HSE06 hybrid DFT run on BaAl(BO3)F2 (space group P-62c), Si substitutional on B (remark: further charges may be stable) finished: transition level ε(1+/1-) measured from the VBM = 6.14 eV, transition level ε(1+/1-) measured down from the CBM = 2.16 eV, transition level ε(1-/3-) measured from the VBM = 7.89 eV, transition level ε(1-/3-) measured down from the CBM = 0.42 eV
HSE06 hybrid DFT run on wurtzite BeO (space group P63mc), F substitutional on O finished: transition level ε(1+/1-) measured from the VBM = 7.81 eV, transition level ε(1+/1-) measured down from the CBM = 1.77 eV